Calculated properties

## InGaZnO₄ in a low-density amorphous state at 4.75 g/cm³, Zn atom (neighbours O at 1.85 and 1.96 Å; H at 1.55 Å; nearest metal In at 3.24 Å; 1.55 Å from the defect) at interstitial H (charge -1; as H on metal; nearest metals Zn at 1.6 Å, In at 2.5 Å, Zn at 2.7 Å, Zn at 3.0 Å and In at 3.1 Å)
LAK ΔSCF on r²SCAN geometries results
remark: not checked against measurements; a learned potential made the glass; usually not the lowest form at this charge; includes a lasting rearrangement of the glass; without the cell's charged background, about 0.2 eV higher per unit of positive charge
ΔBE(Zn 2p) relative to the Zn mean in the defect-free film: 0.70 eV